Simulation summary

| Crystal | Space group | Theory | Result | expt. |
|---|---|---|---|---|
| Cs2PoCl6 | Fm-3m | r²SCAN+rVV10 | crystal density 4.00 g/cc | density = 3.82 g/cm³ (face-centered cubic) |
| tetragonal scheelite bismuth vanadium tetraoxide | - | r²SCAN+rVV10 | crystal density 7.13 g/cc; energy relative to the most stable decomposition products -74 meV atom⁻¹; cohesive energy 5.32 eV per atom | BiVO4 (pucherite, Pbcn): density = 6.57 g/cm³ (calculated from X-ray cell) |